Calculated properties

* rock-salt ScN: r2SCAN, for its lowest face surface formation energy per unit area 1.36 J m⁻², surface IP 3.69 eV
* AlV4C3 MAX phase: r2SCAN, for its lowest face surface formation energy per unit area 2.14 J m⁻², work function Φ 4.25 eV
* Ta4SiTe4 (No. 55): r2SCAN+rVV10, for its lowest face surface formation energy per unit area 0.15 J m⁻², work function Φ 4.87 eV
* CuRb3Se2 (No. 167): r2SCAN+rVV10, for its lowest face surface formation energy per unit area 0.27 J m⁻², surface IP 2.70 eV